First-principles data

Compound  System  Method  Result
first intermediate in the aqueous cleavage of the Si-Si bond of Si(OH)3-SiH3 (a cluster model of silicon) by OH⁻ with N(CH3)4⁺  3 further explicit waters, etchant at 1 mol/L, its parts already together, associative path; at this point: adduct  ωB97M-V/SMD//B3LYP-D4  Si-Si Wiberg bond order (bond to the leaving group) 0.84; intrinsic atomic orbital charge on the central Si 1.53 e; intrinsic atomic orbital charge on the leaving Si 0.22 e
the first transition state in the aqueous cleavage of the Si-Si bond of SiH(OSiH3)2-SiH3 (a cluster model of silicon's native oxide) by HF  3 further explicit waters, etchant at 1 mol/L, associative path; at this point: Si-F forms and 2 H transfers  ωB97M-V/SMD//B3LYP-D4  Si-Si Wiberg bond order (bond to the leaving group) 0.91; intrinsic atomic orbital charge on the central Si 1.24 e; intrinsic atomic orbital charge on the leaving Si 0.29 e; Si-F Wiberg bond order (forming bond) 0.31
second transition state in the aqueous oxidation of the Si-Si bond of SiH(OSiH3)2-SiH3 (a cluster model of silicon's native oxide) by peracetic acid  3 further explicit waters, etchant at 1 mol/L, multistep oxidation; at this point: Si-O forms, Si-Si breaks, O-O breaks and 2 H transfers  ωB97M-V/SMD//B3LYP-D4  Si-Si Wiberg bond order (bond to the leaving group) 0.72; intrinsic atomic orbital charge on the central Si 1.30 e; intrinsic atomic orbital charge on the leaving Si 0.31 e
third transition state in the aqueous cleavage of the Si-Si bond of SiF-Si at a corner of a ten-atom cage cut from silicon and capped with H, as on a (111) face (a cluster model of silicon) by HF2⁻  3 further explicit waters, etchant at 1 mol/L, associative path; at this point: 2 H transfers  ωB97M-V/SMD//B3LYP-D4  Si-Si Wiberg bond order (bond to the leaving group) 0.03; intrinsic atomic orbital charge on the central Si 1.15 e; intrinsic atomic orbital charge on the leaving Si -0.04 e
intermediate in the aqueous oxidation of the Si-Si bond of SiF3-Si(SiH3)3 (a cluster model of silicon) by H2O2  3 further explicit waters, etchant at 1 mol/L, multistep oxidation; at this point: adduct  ωB97M-V/SMD//B3LYP-D4  Si-Si Wiberg bond order (bond to the leaving group) 0.83; intrinsic atomic orbital charge on the central Si 1.69 e; intrinsic atomic orbital charge on the leaving Si -0.28 e; Si-O Wiberg bond order (new bond) 0.52
aqueous SiH(OSiH3)(SiH3)-SiH3  before any attack on the bond shown by the dash  ωB97M-V/SMD//B3LYP-D4  Si-Si Wiberg bond order (bond to the leaving group) 0.96; intrinsic atomic orbital charge on the central Si 0.69 e; intrinsic atomic orbital charge on the leaving Si 0.36 e; HOMO energy -9.360 eV; LUMO energy (may be a diffuse state) 0.817 eV
first transition state in the aqueous cleavage of the Si-Si bond of Si(OH)3-SiH3 (a cluster model of silicon) by HF  6 further explicit waters, etchant at 1 mol/L, associative path; at this point: Si-F forms  ωB97M-V/SMD//B3LYP-D4  Si-Si Wiberg bond order (bond to the leaving group) 0.90; intrinsic atomic orbital charge on the central Si 1.52 e; intrinsic atomic orbital charge on the leaving Si 0.31 e; Si-F Wiberg bond order (forming bond) 0.23
second transition state in the aqueous cleavage of the Si-Si bond of SiH2(OH)-Si(OH)3 (a cluster model of silicon) by HF2⁻  3 further explicit waters, etchant at 1 mol/L, associative path; at this point: Si-F forms  ωB97M-V/SMD//B3LYP-D4  Si-Si Wiberg bond order (bond to the leaving group) 0.84; intrinsic atomic orbital charge on the central Si 0.87 e; intrinsic atomic orbital charge on the leaving Si 1.45 e; Si-F Wiberg bond order (forming bond) 0.16
second transition state in the aqueous oxidation of the Si-Si bond of Si(OH)2-Si on an edge of a ten-atom cage cut from silicon and capped with H, as on a (100) face (a cluster model of silicon) by H2O2  3 further explicit waters, etchant at 1 mol/L, multistep oxidation; at this point: Si-O forms, Si-Si breaks, O-O breaks and 2 H transfers  ωB97M-V/SMD//B3LYP-D4  Si-Si Wiberg bond order (bond to the leaving group) 0.65; intrinsic atomic orbital charge on the central Si 1.28 e; intrinsic atomic orbital charge on the leaving Si -0.06 e
first transition state in the aqueous cleavage of the Si-Si bond of SiH2-Si on an edge of a ten-atom cage cut from silicon and capped with H, as on a (100) face (a cluster model of silicon) by OH⁻  3 further explicit waters, etchant at 1 mol/L, associative path; at this point: Si-O forms  ωB97M-V/SMD//B3LYP-D4  Si-Si Wiberg bond order (bond to the leaving group) 0.98; intrinsic atomic orbital charge on the central Si 0.33 e; intrinsic atomic orbital charge on the leaving Si 0.05 e; Si-O Wiberg bond order (forming bond) 0.16
second transition state in the aqueous cleavage of the Si-Si bond of SiH2(OH)-SiF3 (a cluster model of silicon) by HF  3 further explicit waters, etchant at 1 mol/L, associative path; at this point: Si-Si breaks  ωB97M-V/SMD//B3LYP-D4  Si-Si Wiberg bond order (bond to the leaving group) 0.28; intrinsic atomic orbital charge on the central Si 1.35 e; intrinsic atomic orbital charge on the leaving Si 1.10 e
the intermediate in the aqueous oxidation of the Si-Si bond of Si(OH)2-Si on an edge of a ten-atom cage cut from silicon and capped with H, as on a (100) face (a cluster model of silicon) by HO2⁻  3 further explicit waters, etchant at 1 mol/L, multistep oxidation; at this point: adduct  ωB97M-V/SMD//B3LYP-D4  Si-Si Wiberg bond order (bond to the leaving group) 0.82; intrinsic atomic orbital charge on the central Si 1.16 e; intrinsic atomic orbital charge on the leaving Si -0.04 e
second transition state in the aqueous oxidation of the Si-Si bond of Si(SiH3)2(OH)-SiH3 (a cluster model of silicon) by H2SO5  3 further explicit waters, etchant at 1 mol/L, its parts already together, multistep oxidation; at this point: Si-O forms, Si-Si breaks, O-O breaks and H transfer  ωB97M-V/SMD//B3LYP-D4  Si-Si Wiberg bond order (bond to the leaving group) 0.83; intrinsic atomic orbital charge on the central Si 0.66 e; intrinsic atomic orbital charge on the leaving Si 0.36 e
first transition state in the aqueous cleavage of the Si-Si bond of Si(SiH3)2(OH)-SiH3 (a cluster model of silicon) by two HF  3 further explicit waters, etchant at 1 mol/L, its parts already together, associative path; at this point: Si-F forms and 3 H transfers  ωB97M-V/SMD//B3LYP-D4  Si-Si Wiberg bond order (bond to the leaving group) 0.88; intrinsic atomic orbital charge on the central Si 0.64 e; intrinsic atomic orbital charge on the leaving Si 0.23 e; Si-F Wiberg bond order (forming bond) 0.21
second transition state in the aqueous oxidation of the Si-Si bond of Si(SiH3)F2-SiH3 (a cluster model of silicon) by ClO⁻  3 further explicit waters, etchant at 1 mol/L, multistep oxidation; at this point: Si-O forms, Si-Si breaks and O-Cl breaks  ωB97M-V/SMD//B3LYP-D4  Si-Si Wiberg bond order (bond to the leaving group) 0.72; intrinsic atomic orbital charge on the central Si 1.24 e; intrinsic atomic orbital charge on the leaving Si 0.34 e
fourth transition state in the aqueous cleavage of the Si-Si bond of Si(NH2)3-SiH3 (a cluster model of silicon-rich nitride) by HF  3 further explicit waters, etchant at 1 mol/L, associative path; at this point: Si-F forms  ωB97M-V/SMD//B3LYP-D4  Si-Si Wiberg bond order (bond to the leaving group) 0.89; intrinsic atomic orbital charge on the central Si 1.41 e; intrinsic atomic orbital charge on the leaving Si 0.31 e; Si-F Wiberg bond order (forming bond) 0.15
the first transition state in the aqueous cleavage of the Si-Si bond of Si(SiH3)2(OH)-SiH3 (a cluster model of silicon) by water (helped by NH3)  3 further explicit waters, etchant at 1 mol/L, associative path; at this point: Si-O forms and H transfer  ωB97M-V/SMD//B3LYP-D4  Si-Si Wiberg bond order (bond to the leaving group) 0.76; intrinsic atomic orbital charge on the central Si 0.71 e; intrinsic atomic orbital charge on the leaving Si 0.14 e; Si-O Wiberg bond order (forming bond) 0.37
first transition state in the aqueous oxidation of the Si-Si bond of Si(OH)3-SiH3 (a cluster model of silicon) by H2O2  1 further explicit water, etchant at 1 mol/L, multistep oxidation; at this point: Si-O forms and 2 H transfers  ωB97M-V/SMD//B3LYP-D4  Si-Si Wiberg bond order (bond to the leaving group) 0.85; intrinsic atomic orbital charge on the central Si 1.52 e; intrinsic atomic orbital charge on the leaving Si 0.28 e; Si-O Wiberg bond order (forming bond) 0.45
second transition state in the aqueous oxidation of the Si-Si bond of Si(OH)-Si under the dimer of a nine-atom cage cut from Si(100) and capped with H (a cluster model of silicon) by H2O2  3 further explicit waters, etchant at 1 mol/L, multistep oxidation; at this point: Si-O forms, Si-Si breaks, O-O breaks and 3 H transfers  ωB97M-V/SMD//B3LYP-D4  Si-Si Wiberg bond order (bond to the leaving group) 0.71; intrinsic atomic orbital charge on the central Si 0.78 e; intrinsic atomic orbital charge on the leaving Si 0.12 e
transition state in the aqueous oxidation of the Si-Si bond of Si(SiH3)2(OH)-SiH3 (a cluster model of silicon) by Br2  3 further explicit waters, etchant at 1 mol/L, one-step oxidation; at this point: 2 Si-Br bonds form, Si-Si breaks and Br-Br breaks  ωB97M-V/SMD//B3LYP-D4  Si-Si Wiberg bond order (bond to the leaving group) 0.73; intrinsic atomic orbital charge on the central Si 0.53 e; intrinsic atomic orbital charge on the leaving Si 0.37 e; Si-Br Wiberg bond order (forming bond) 0.18
the first transition state in the aqueous cleavage of the Si-Si bond of SiH(NH2)2-SiH3 (a cluster model of silicon-rich nitride) by HF2⁻  3 further explicit waters, etchant at 1 mol/L, associative path; at this point: Si-F forms  ωB97M-V/SMD//B3LYP-D4  Si-Si Wiberg bond order (bond to the leaving group) 0.96; intrinsic atomic orbital charge on the central Si 1.07 e; intrinsic atomic orbital charge on the leaving Si 0.39 e; Si-F Wiberg bond order (forming bond) 0.10
second transition state in the aqueous oxidation of the Si-Si bond of Si(OSiH3)2(SiH3)-SiH3 (a cluster model of silicon under its native oxide) by H2O2  3 further explicit waters, etchant at 1 mol/L, multistep oxidation; at this point: Si-O forms, Si-Si breaks, O-O breaks and H transfer  ωB97M-V/SMD//B3LYP-D4  Si-Si Wiberg bond order (bond to the leaving group) 0.65; intrinsic atomic orbital charge on the central Si 1.22 e; intrinsic atomic orbital charge on the leaving Si 0.23 e
first transition state in the aqueous cleavage of the Si-Si bond of SiH2(OH)-SiH(SiH3)2 (a cluster model of silicon) by OH⁻  3 further explicit waters, etchant at 1 mol/L, direct path with no adduct; at this point: Si-O forms, Si-Si breaks and H transfer  ωB97M-V/SMD//B3LYP-D4  Si-Si Wiberg bond order (bond to the leaving group) 0.82; intrinsic atomic orbital charge on the central Si 0.97 e; intrinsic atomic orbital charge on the leaving Si -0.10 e; Si-O Wiberg bond order (forming bond) 0.24
second transition state in the aqueous cleavage of the Si-Si bond of Si(SiH3)2(OH)-SiH3 (a cluster model of silicon) by water (helped by HF)  3 further explicit waters, etchant at 1 mol/L, associative path; at this point: Si-Si breaks and 2 H transfers  ωB97M-V/SMD//B3LYP-D4  Si-Si Wiberg bond order (bond to the leaving group) 0.10; intrinsic atomic orbital charge on the central Si 1.00 e; intrinsic atomic orbital charge on the leaving Si -0.26 e